Simulation summary

[DFT-PBEsol] rhombohedral In2Al5As6Sb [No. 160]: polycrystalline shear modulus in the Voigt-Reuss-Hill approximation = 30.69 GPa, modulus of elasticity (Hill average) = 78.89 GPa, C11 = 105.5 GPa, C12 = 40.15 GPa, C13 = 34.98 GPa
[PET-MAD-S 1.6+D3(BJ) (machine-learned potential)] monoclinic LuScCl4Br2 [No. 5]: polycrystalline shear modulus in the Voigt-Reuss-Hill approximation = 8.09 GPa, modulus of elasticity (Hill average) = 20.66 GPa, highest zone-center phonon frequency of the computed cell = 304.3 1/cm, mixing energy relative to ScCl2Br and LuCl2Br in the C2/m structure = -3.274 meV per atom, VRH Poisson's ratio = 0.276